compound; case; functional; remark; result
clean Ta(110); "Cl atom (in ClSi; bonded to Si) of reacted SiHCl3 (split into ClSi (on Ta), H (on Ta) and 2 × Cl (on Ta)), coverage 0.81 per nm²"; PBEsol ΔSCF on r²SCAN+rVV10 geometries; "its lab check passed, but had no case like this; other products may be lower"; Cl 2p3/2 binding energy (referenced to the Fermi level, calibrated to one measured line) 198.81 eV
β-ZrF4(100) + 1 ZrF4 unit; reaction Zr(OiPr)* + F* + iPrOH(g) → Zr(OiPr)2* + HF(g) at the added Zr atom (originally bonded to 6 F), 1.54 nm² cell; ωB97M-V//r²SCAN+rVV10; "not checked against measurements; a state may be metastable"; reaction energy of the ligand uptake step 0.06 eV